Calculated properties

Formula, Case, Theory, Remark, Result
amorphous HfO₂ film surface with an areal OH density of 6.7/nm², "reaction O-H* + Hf(MeCp)2Me2 → O-Hf(MeCp)2Me* + CH4 (Hf(MeCp)2Me2 = dimethylbis(methylcyclopentadienyl)hafnium) at a full inhibitor layer of acetylacetone (enol) (bound by Hacac + OH* → C5H7O2* + H2O; 3.3 per nm²), 1.19 nm² periodic slab, gas held at 10 Pa", transition-state theory on r2SCAN+rVV10, "not checked against measurements; from a constrained structure, not a true saddle; one patch of a glass that a learned potential made; with estimated vibrations", "log₁₀ of the Arrhenius prefactor for the surface reaction starting from the adsorbed state, in s⁻¹, at 250 °C 11.3; log10 of the surface reaction rate constant relative to the adsorbed state, k in s⁻¹, T = 250 °C -23.2"
bare (101̄0) face of ruthenium, "MoCl5 adsorbed on a full inhibitor layer of aniline (bound by aniline → C6H6N* + ½ H2; 3.3 per nm²), less one molecule per cell,, in-plane cell area 0.92 nm²", transition-state theory on r2SCAN+rVV10, not checked against measurements; r2SCAN+rVV10's magnetism here may be an artefact; with estimated vibrations, "Arrhenius E_a for molecular desorption at 400 °C 3.34 eV; lg(A/s⁻¹) for desorption of the undissociated molecule, T = 400 °C 18.8; log10 of the molecular desorption rate constant in s⁻¹ at 250 °C -13.4; log10 of the molecular desorption rate constant in s⁻¹ at 400 °C -6.2; log10 of the molecular desorption rate constant in s⁻¹ at 550 °C -1.7"
methylated amorphous SiO₂ with 2.8 Si-CH₃/nm² and 1.4 OH/nm² (model of SiOCH), "reaction O-H* + Mn(iPr-amd)2 → O-Mn(iPr-amd)* + HiPr-amd (Mn(iPr-amd)2 = bis(N,N'-diisopropylacetamidinato)manganese), 1.45 nm² periodic slab, gas held at 10 Pa", transition-state theory on optB88-vdW//r2SCAN+rVV10, r2SCAN+rVV10 missed its lab check on sticking probabilities; an upper limit; no saddle was found; one patch of a glass that a learned potential made; the slab may have a lower form, log10 of the fraction of impinging molecules that react at 250 °C 0.0
bare (100) face of TiN, "H2 adsorbed on a full inhibitor layer of HCOOH (bound by HCOOH → CHO2* + ½ H2; 5.6 per nm²), in-plane cell area 1.78 nm²", rev-vdW-DF2//r2SCAN+rVV10, r2SCAN+rVV10 missed its lab check on layers' densities and losses, molecular adsorption energy (negative if bound) -0.09 eV
bare (111) face of copper, "reaction RuCpEt(CO)2 → Ru(C5H5)Et(CO)* + CO* (RuCpEt(CO)2 = dicarbonyl(cyclopentadienyl)(ethyl)ruthenium) at a full inhibitor layer of aniline (bound by aniline → C6H6N* + ½ H2; 5.4 per nm²), less one molecule per cell,, in-plane cell area 1.48 nm²", rev-vdW-DF2//r2SCAN+rVV10, "not checked against measurements; a lower path may exist; a surface atom is drawn up, over an unknown barrier; from a constrained structure, not a true saddle; the inhibitors move aside, over an unknown barrier", "E_TS − E(separated reactants) 3.04 eV; activation energy E_a referenced to the adsorbed state 3.55 eV; transition-state energy difference between the inhibited and uninhibited surfaces (inhibited − uninhibited, each at its best site) 3.21 eV"
bare (110) face of tungsten, "MoCl5 adsorbed on a full inhibitor layer of phenol (bound by phenol → C6H5O* + ½ H2; 2.7 per nm²), in-plane cell area 1.48 nm²", r2SCAN+rVV10, not checked against measurements, molecular adsorption energy (negative if bound) -2.15 eV